{"compound": "Al3PAs2", "space_group": "P3m1", "system": "at 4 GPa", "method": "DFT-PBEsol", "lowest optical phonon at the zone centre (negative if imaginary) [cm⁻¹]": 59.59, "mean electronic relative permittivity": 8.944}
{"compound": "PbOS", "space_group": "No. 129", "method": "r2SCAN+rVV10", "lowest optical phonon at the zone centre (negative if imaginary) [cm⁻¹]": -104.1}
{"compound": "ScCuOTe", "space_group": "No. 25", "system": "+2% biaxial strain in the (001) plane", "method": "SevenNet-l3i5 (machine-learned potential)", "lowest optical phonon at the zone centre (negative if imaginary) [cm⁻¹]": 48.05}
{"compound": "Mg10InPb", "space_group": "No. 189", "method": "PET-OMat-S (machine-learned potential)", "lowest optical phonon at the zone centre (negative if imaginary) [cm⁻¹]": 43.42}
{"compound": "lanthanum tantalate", "space_group": "No. 13", "system": "+0.5% uniaxial strain along [001]", "method": "DFT-r2SCAN", "lowest optical phonon at the zone centre (negative if imaginary) [cm⁻¹]": 101.4}
{"compound": "YGaN2", "space_group": "P3m1", "method": "DFT (LDA)", "lowest optical phonon at the zone centre (negative if imaginary) [cm⁻¹]": 119.2}
{"compound": "Na2LiSbO4", "space_group": "P-6m2", "method": "MACE-MPA-0 (machine-learned potential)", "lowest optical phonon at the zone centre (negative if imaginary) [cm⁻¹]": 95.88}
{"compound": "LiIrAl2", "space_group": "No. 225", "system": "on the lattice of LiIrGa2", "method": "DFT-r2SCAN", "lowest optical phonon at the zone centre (negative if imaginary) [cm⁻¹]": 202.5}
{"compound": "lanthanum hexaboride", "space_group": "No. 221", "method": "LAK", "lowest optical phonon at the zone centre (negative if imaginary) [cm⁻¹]": 186.9}
{"compound": "AgBP2S6", "system": "atomically thin sheet", "method": "r2SCAN+rVV10", "lowest optical phonon at the zone centre (negative if imaginary) [cm⁻¹]": 44.55}
{"compound": "ordered GaP0.25As0.75", "space_group": "No. 38", "system": "+3% biaxial strain in the (001) plane", "method": "DFT-r2SCAN", "lowest optical phonon at the zone centre (negative if imaginary) [cm⁻¹]": 67.18}
{"compound": "B2 ruthenium monosilicide", "system": "-1.5% biaxial strain in the (110) plane", "method": "DFT-r2SCAN", "lowest optical phonon at the zone centre (negative if imaginary) [cm⁻¹]": 211.3}
{"compound": "SnCO4", "space_group": "No. 12", "method": "DFT-PBEsol", "lowest optical phonon at the zone centre (negative if imaginary) [cm⁻¹]": -296.6}
{"compound": "NbW6", "space_group": "No. 69", "method": "PET-MAD-S 1.6 (machine-learned potential)", "lowest optical phonon at the zone centre (negative if imaginary) [cm⁻¹]": 49.49}
{"compound": "ordered Hf0.5Zr0.5O2", "space_group": "No. 115", "method": "PET-OMat-S (machine-learned potential)", "lowest optical phonon at the zone centre (negative if imaginary) [cm⁻¹]": 73.44}
{"compound": "MnFe", "space_group": "No. 187", "method": "MEAM (force field)", "lowest optical phonon at the zone centre (negative if imaginary) [cm⁻¹]": 124.3}
{"compound": "GeBi2Te4", "system": "atomically thin sheet", "method": "DFT-PBEsol", "lowest optical phonon at the zone centre (negative if imaginary) [cm⁻¹]": 31.68}
{"compound": "PtPdTe4", "space_group": "P2/m", "method": "PET-MAD-S 1.6 (machine-learned potential)", "lowest optical phonon at the zone centre (negative if imaginary) [cm⁻¹]": 72.04}
{"compound": "MoNbN", "space_group": "No. 156", "method": "PET-OMat-S (machine-learned potential)", "lowest optical phonon at the zone centre (negative if imaginary) [cm⁻¹]": 133.5}
{"compound": "Rb5Sr2As3", "space_group": "No. 139", "method": "MACE-MPA-0 (machine-learned potential)", "lowest optical phonon at the zone centre (negative if imaginary) [cm⁻¹]": 32.08}
{"compound": "CdZn2Te3", "space_group": "Cm", "system": "Cm order with 44% unlike pairs", "method": "PET-OMat-S (machine-learned potential)", "lowest optical phonon at the zone centre (negative if imaginary) [cm⁻¹]": 32.32}
{"compound": "TaNb3C4", "space_group": "Pm-3m", "method": "DFT-PBE", "lowest optical phonon at the zone centre (negative if imaginary) [cm⁻¹]": 168.3}
{"compound": "alpha′-Ag3In", "space_group": "No. 221", "system": "+3% uniaxial strain along [001]", "method": "DFT (LDA)", "remark": "doubtful: the k-mesh, or the interpolation on it, may be too coarse", "lowest optical phonon at the zone centre (negative if imaginary) [cm⁻¹]": 98.48}
{"compound": "Pb2TiSnO6", "space_group": "No. 25", "method": "MACE-MPA-0 (machine-learned potential)", "lowest optical phonon at the zone centre (negative if imaginary) [cm⁻¹]": -41.34}